With DD-r²SCAN, we obtain for the (Li_{Ga}–B_{Ga}) defect complex in gallium nitride (net spin 1 μB at charge -1 and 0 μB at charge -2) a mass-weighted displacement ΔQ between the charge states (-1/-2) of 1.72 amu^½ Å and a largest displacement of an atom between the charge states (-1/-2) of 0.25 Å.